[HSE06] zinc manganese tin oxide (ZnMnSnO4) (Imma): calculated VBM–CBM gap = 1.11 eV
[HSE06] C5H6Br2S5 (P-1): calculated VBM–CBM gap = 2.31 eV
[HSE06] C10H10F6N2Ti (Ibam): calculated VBM–CBM gap = 4.53 eV
[HSE06] C10H24CdCl2N4S2 (P-1): calculated VBM–CBM gap = 5.01 eV
[HSE06] NaPuTeSe (R3m): calculated VBM–CBM gap = 1.60 eV
[HSE06] Cs2Ga2O(BO3)2 (P21/c): calculated VBM–CBM gap = 5.74 eV
[HSE06] Ba3Y2ReO9 (P-3m1): calculated VBM–CBM gap = 1.17 eV
[HSE06] lanthanum iridium silicide (La2Ir2Si) (C2/c): calculated VBM–CBM gap = 0.00 eV
[HSE06] cadmium zinc sulfide (CdZnS2) (Pmc21): calculated VBM–CBM gap = 2.62 eV
[r2SCAN] intermetallic Sc6FeCu5 (Immm): calculated VBM–CBM gap = 0.00 eV
[r2SCAN] ZrNiZn2 (Cmcm): calculated VBM–CBM gap = 0.00 eV
[HSE06] In5P3Te3 (Pmm2): calculated VBM–CBM gap = 0.31 eV
[HSE06] cesium sodium aluminum phosphide (Cs2NaAlP2) (Ibam): calculated VBM–CBM gap = 2.26 eV
[HSE06] Fe3CrSn2(PO4)6 (R3): calculated VBM–CBM gap = 1.66 eV
[HSE06] magnesium titanium sulfide (MgTi4S8) (C2/m): calculated VBM–CBM gap = 0.00 eV
[HSE06] NiMn2I6 (C2/m): calculated VBM–CBM gap = 2.26 eV